Calculated properties

At the GGA-PBEsol level, V4In3 intermetallic (space group #191) (on the lattice of Ti4In3) shows a mean distance from the V site to its first shell of neighbours of 3.049 Å.